Simulation summary

Q: What does vdW-DF2 give for Ga<sub>5</sub>In<sub>2</sub>P<sub>6</sub>Sb (R3m) (remark: doubtful: it includes the strain energy of another functional's geometry)?
A: The formation energy per atom is -0.23 eV atom⁻¹.

Q: What does DFT (PBEsol) give for AgAlSe<sub>3</sub>SiTe (P1)?
A: The formation energy per atom is -0.42 eV atom⁻¹.

Q: What does MACE-MPA-0 (machine-learned potential) give for ordered MgAsS<sub>2</sub>Br<sub>0.5</sub>Cl<sub>0.5</sub> (Cm)?
A: The formation energy per atom is -0.88 eV atom⁻¹.

Task: estimate the DFT-LDA result for In<sub>5</sub>Sn (Cmmm) (remark: doubtful: it includes the strain energy of another functional's geometry).
Answer: formation energy per atom 0.02 eV atom⁻¹

Task: estimate the HSE06 hybrid DFT result for ordered CdSn<sub>0.5</sub>Ge<sub>0.5</sub>As<sub>2</sub> (I-4).
Answer: formation energy per atom -0.18 eV atom⁻¹

Q: What does DFT (PBEsol) give for AgNbPtRh (I-4m2)?
A: The formation energy per atom is -0.36 eV atom⁻¹.

Task: estimate the DFT (PBEsol) result for ordered SnSe<sub>1.25</sub>S<sub>0.75</sub> (Cm).
Answer: formation energy per atom -0.38 eV atom⁻¹

Task: estimate the PET-OMAD-S (machine-learned potential) result for CaGeMg (F-43m).
Answer: formation energy per atom -0.52 eV atom⁻¹